| Compound | Theory | Remark | Log10 of the backward rate constant in s⁻¹ (300 °C, per site at unit coverages) |
|---|---|---|---|
| the reaction CH2CCHNH* → CH2CCHN* + H* on Al/Cu-terminated θ-CuAl2(101) | harmonic transition-state theory on optB88-vdW//rev-vdW-DF2 | the same calculation in rev-vdW-DF2 missed its lab check on barriers; the surface itself rearranges | -0.6 |
| reaction Ir(C2H4)2(Cp)* → Ir(cyclo[CCHCHCHCH])(C2H4)2* + H* on Ir(111) | harmonic transition-state theory on r²SCAN+rVV10//rev-vdW-DF2 | the same calculation in rev-vdW-DF2 missed its lab check on barriers; an adsorbate's ring lies on the surface, and has nearly left its metal; the barrier may be too low, as DFT didn't follow the whole path; no saddle, as the path falls straight to the products | -14.6 |